[PBE] ordered Pd2Ge0.5Si0.5 (space group C2/m), at 6 GPa: density of states within about 0.2 eV of the Fermi level = 0.351 states/eV per atom
[PBE+D3(BJ)] BiSb (space group P63/mmc) (remark: doubtful): density of states within about 0.2 eV of the Fermi level = 0.452 states/eV per atom